First-principles data

r2SCAN-L predicts that L12 LuGa₃ has a D(E) averaged from about 0.4 eV below to about 0.4 eV above E_F of 0.371 states/eV per atom.

DFT (LDA) gives trigonal ZrSn₃Se₆Te₂ (P3m1) a D(E) averaged from about 0.4 eV below to about 0.4 eV above E_F of 0.255 states/eV per atom.

DFT (LDA) predicts that trigonal Nb₂Mo₂SeTe₇ (P3m1) has a D(E) averaged from about 0.4 eV below to about 0.4 eV above E_F of 0.502 states/eV per atom.

DFT-r2SCAN gives rhombohedral PbMo₆C₃Ge₄ (R3m) a D(E) averaged from about 0.4 eV below to about 0.4 eV above E_F of 0.694 states/eV per atom.

HISS gives Ta3NbRu2 (P1) (remark: doubtful: the cells may differ in a second way, such as a distortion that only some of them made, so their differences needn't come from the stated change) a D(E) averaged from about 0.4 eV below to about 0.4 eV above E_F of 0.491 states/eV per atom.

SCAN predicts that orthorhombic AlGaNAs (Pmm2) (Pmm2 order with 22% unlike pairs) has a D(E) averaged from about 0.4 eV below to about 0.4 eV above E_F of 0.129 states/eV per atom.

DFT-r2SCAN gives rhombohedral Cd₄Zn₃S₂Se₅ (R3m) a D(E) averaged from about 0.4 eV below to about 0.4 eV above E_F of 0.193 states/eV per atom.

BEEF-vdW gives orthorhombic Sc₃Hf₂NbIr₆ (Cmmm) a D(E) averaged from about 0.4 eV below to about 0.4 eV above E_F of 0.701 states/eV per atom.